Simulation summary

## Al6WNb (P4/mmm), under 8 GPa
rev-vdW-DF2 results
theoretical bandgap: 0.00 eV

## VAsBr, free-standing 2D crystal, constrained to the TaAsBr lattice
GGA-PBE results
magnetic moment: 0.07 μB/atom

## WVSe4, free-standing 2D crystal
HSE03 results
magnetic moment: 0.17 μB/atom

## Ca2ZrSnO6 (I4/m)
r²SCAN results
crystal density: 4.961 g/cm³
mean NN distance: 2.133 Å
unit cell dimension a: 5.627 Å
c-axis lattice parameter: 8.162 Å
average nearest-neighbor distance at the 12-coordinate Ca site: 2.858 Å